First-principles data

## calcium nitride bromide (space group R-3m, rhombohedral), neutral interstitial Br, biaxial ε∥ = +2.25%, (0001) plane in the ordered lattice's basis, cell size 28 atoms
DFT (LDA) results
net spin moment of the cell: 1 μB
largest spin moment on one atom: 0.687 μB